[r2SCAN] Ti₂B₃ (001) (space group #63), outermost layer Ti₂B₃, subsurface Ti₂B₃: isotropic surface stress f (tensile positive) = 4.3 N/m
[r2SCAN on a learned potential's paths] epsilon-tantalum(III) nitride (space group #189), N vacancy (Vac_N) diffusion, path: the easiest: migration barrier Em = 3.41 eV